Simulation summary

compound, symmetry, case, functional, remark, result, experiment
tetragonal Hf1 S6 Zr2, I4/mmm, -, DFT (PBEsol), -, density 5.207 g/cm³; average distance from each atom to its closest neighbor 2.668 angstrom; cell parameter a 4.365 angstrom; unit cell dimension c 18.52 angstrom; average distance from the S site to its 4 nearest neighbors 2.673 angstrom, -
orthorhombic B1 Ga2 P3, Imm2, (001) plane strained biaxially by -1.5%, DFT (PBEsol), without LO-TO splitting, highest-frequency Γ mode without LO–TO splitting 709 cm-1, -
trigonal Al1 N2 Ti1, P3m1, -, DFT (PBEsol), -, density 3.812 g/cm³; average distance from each atom to its closest neighbor 1.922 angstrom; cell parameter a 3.166 angstrom; unit cell dimension c 10.32 angstrom; average distance from the Ti site to its 4 nearest neighbors 1.969 angstrom, -
rhombohedral Ga1 In1 S3, R3c, -, r2SCAN meta-GGA, -, hole effective mass (harmonic mean over directions) 0.655 m₀, -
cubic La3 Tl1, Pm-3m, (001) plane strained biaxially by +2.4%, rev-vdW-DF2, -, calculated energy gap 0.0 eV, "unstrained La3 Tl1 (L1_2, AuCu3 type, Pm-3m): band gap 0 eV (a metal, no gap)"
B2 TiRu, -, -, PW91, -, density of electronic states g(E) within roughly 0.2 eV on either side of the Fermi level 0.264 states/eV per atom; mean magnitude of the group velocity on the Fermi surface 6.986 10⁵ m/s, -
Hf2Ti2VSi3, Pm, +0.75% biaxial strain in the (010) plane, DFT (PBE), -, longest Hf bond length in the first coordination shell 2.927 angstrom; strain along the (010) plane normal -0.798 %, -
hexagonal N2 V1 W1, P6₃/mmc, -, PET-OMat-S (machine-learned potential), -, formation energy -0.8 eV per atom, -